Simulation summary

Ti2TaSi6 in C222, Nb substituting for Ta, 1 in 4 by r²SCAN -> density of states within about 0.4 eV of the Fermi level 0.296 states/eV per atom